Simulation summary

Compound; Space group; Method; Remark; Energy of mixing from ScInW2O8 and ScInCr2O8 in the P-3m1 structure [meV/atom]
ScInCrWO8; P3m1, no. 156; hybrid DFT (HSE06); doubtful: the cell and its end members may not have kept one structure; 6.856